Calculated properties

When Fe4Ni5Al10 (I4/m) is calculated with GGA-PBEsol, the shear modulus is 106 GPa and the elastic modulus (E) is 263 GPa.

We ran r²SCAN+rVV10 on Rb3Zr2I6Br (C2/c) and found that its shear modulus is 9 GPa and its elastic modulus (E) is 23 GPa.

We ran r²SCAN on CuScSn (#186) and found that its shear modulus is 62 GPa and its elastic modulus (E) is 152 GPa.

When Na2GaAlO4 (Pc) is calculated with r²SCAN+rVV10, the shear modulus is 39 GPa and the elastic modulus (E) is 102 GPa.

When As4GeLiSi3 (#10) is calculated with r²SCAN+rVV10, the shear modulus is 19 GPa and the elastic modulus (E) is 47 GPa.

We ran r²SCAN on Pd5Sr (#191) and found that its shear modulus is 50 GPa and its elastic modulus (E) is 131 GPa.

We ran r²SCAN on Ba2MoO5 (#62) and found that its shear modulus is 44 GPa and its elastic modulus (E) is 112 GPa.

When CdS2 (#58) is calculated with r²SCAN+rVV10, the shear modulus is 22 GPa and the elastic modulus (E) is 60 GPa.